Computed values

rhombohedral Zr2RuZn3 (space group R-3m) by DFT (r2SCAN) => Zr 4d projected DOS at the Fermi level (states/eV per Zr atom) 0.97, Ru 4d projected DOS at the Fermi level (states/eV per Ru atom) 0.57, Zn 3d projected DOS at the Fermi level (states/eV per Zn atom) 0.017
cubic Ba6Bi2NS (space group Fm-3m) by r2SCAN+rVV10 => Ba 5d projected DOS at the Fermi level (states/eV per Ba atom) 0.70, Bi 6s projected DOS at the Fermi level (states/eV per Bi atom) 0.025, Bi 6p projected DOS at the Fermi level (states/eV per Bi atom) 0.044, N 2p projected DOS at the Fermi level (states/eV per N atom) 0.023, S 3p projected DOS at the Fermi level (states/eV per S atom) 0.013
orthorhombic CrFeB3 (space group Cmcm) by DFT (r2SCAN) => Cr 3d projected DOS at the Fermi level (states/eV per Cr atom) 0.76, Fe 3d projected DOS at the Fermi level (states/eV per Fe atom) 0.53, B 2p projected DOS at the Fermi level (states/eV per B atom) 0.055
BaPt2GeBi (space group P21/m) by DFT (r2SCAN) => Ba 5d projected DOS at the Fermi level (states/eV per Ba atom) 0.20, Pt 5d projected DOS at the Fermi level (states/eV per Pt atom) 0.25, Ge 4s projected DOS at the Fermi level (states/eV per Ge atom) 0.053, Ge 4p projected DOS at the Fermi level (states/eV per Ge atom) 0.29, Bi 6s projected DOS at the Fermi level (states/eV per Bi atom) 0.057, Bi 6p projected DOS at the Fermi level (states/eV per Bi atom) 0.41
tetragonal SrCu2SiP (space group I4mm) by DFT (r2SCAN) => Sr 4d projected DOS at the Fermi level (states/eV per Sr atom) 0.18, Cu 3d projected DOS at the Fermi level (states/eV per Cu atom) 0.10, Si 3p projected DOS at the Fermi level (states/eV per Si atom) 0.41, P 3p projected DOS at the Fermi level (states/eV per P atom) 0.19
tetragonal Y2NiRh3As4 (space group P-4m2) by DFT (r2SCAN) => Y 4d projected DOS at the Fermi level (states/eV per Y atom) 0.43, Ni 3d projected DOS at the Fermi level (states/eV per Ni atom) 1.13, Rh 4d projected DOS at the Fermi level (states/eV per Rh atom) 0.63, As 4s projected DOS at the Fermi level (states/eV per As atom) 0.070, As 4p projected DOS at the Fermi level (states/eV per As atom) 0.33
orthorhombic La6PtIn3 (space group Pnnm) by DFT (r2SCAN) => La 5d projected DOS at the Fermi level (states/eV per La atom) 0.89, La 4f projected DOS at the Fermi level (states/eV per La atom) 0.13, Pt 5d projected DOS at the Fermi level (states/eV per Pt atom) 0.14, In 5s projected DOS at the Fermi level (states/eV per In atom) 0.021, In 5p projected DOS at the Fermi level (states/eV per In atom) 0.64
trigonal BiPdPtO6 (space group P-31c) by DFT (r2SCAN) => Bi 6s projected DOS at the Fermi level (states/eV per Bi atom) 0.20, Bi 6p projected DOS at the Fermi level (states/eV per Bi atom) 0.024, Pd 4d projected DOS at the Fermi level (states/eV per Pd atom) 0.17, Pt 5d projected DOS at the Fermi level (states/eV per Pt atom) 0.33, O 2p projected DOS at the Fermi level (states/eV per O atom) 0.21
orthorhombic Ti2Rh5P (space group Pbam) by DFT (r2SCAN) => Ti 3d projected DOS at the Fermi level (states/eV per Ti atom) 0.057, Rh 4d projected DOS at the Fermi level (states/eV per Rh atom) 0.12, P 3p projected DOS at the Fermi level (states/eV per P atom) 0.029
orthorhombic TaWB (space group Cmcm) by DFT (r2SCAN) => Ta 5d projected DOS at the Fermi level (states/eV per Ta atom) 0.37, W 5d projected DOS at the Fermi level (states/eV per W atom) 0.40, B 2p projected DOS at the Fermi level (states/eV per B atom) 0.062
orthorhombic CaYAuSi3 (space group Fmmm) by DFT (r2SCAN) => Ca 3d projected DOS at the Fermi level (states/eV per Ca atom) 0.49, Y 4d projected DOS at the Fermi level (states/eV per Y atom) 0.85, Au 5d projected DOS at the Fermi level (states/eV per Au atom) 0.066, Si 3p projected DOS at the Fermi level (states/eV per Si atom) 0.15
cubic Au12Ge (space group Im-3) by DFT (r2SCAN) => Au 5d projected DOS at the Fermi level (states/eV per Au atom) 0.11, Ge 4s projected DOS at the Fermi level (states/eV per Ge atom) 0.097, Ge 4p projected DOS at the Fermi level (states/eV per Ge atom) 0.69
Ti2Ir9Zn (space group P4/mmm) by DFT (r2SCAN) => Ti 3d projected DOS at the Fermi level (states/eV per Ti atom) 0.61, Ir 5d projected DOS at the Fermi level (states/eV per Ir atom) 0.95, Zn 3d projected DOS at the Fermi level (states/eV per Zn atom) 0.048
orthorhombic Nb4B3C2 (space group Cmcm) by DFT (r2SCAN) => Nb 4d projected DOS at the Fermi level (states/eV per Nb atom) 0.33, B 2p projected DOS at the Fermi level (states/eV per B atom) 0.042, C 2p projected DOS at the Fermi level (states/eV per C atom) 0.065
orthorhombic Mg6Rh5Pt (space group Immm) by DFT (r2SCAN) => Rh 4d projected DOS at the Fermi level (states/eV per Rh atom) 0.55, Pt 5d projected DOS at the Fermi level (states/eV per Pt atom) 0.21
tetragonal YSc4Ru5 (space group P4/mmm) by DFT (r2SCAN) => Y 4d projected DOS at the Fermi level (states/eV per Y atom) 0.44, Sc 3d projected DOS at the Fermi level (states/eV per Sc atom) 0.40, Ru 4d projected DOS at the Fermi level (states/eV per Ru atom) 0.87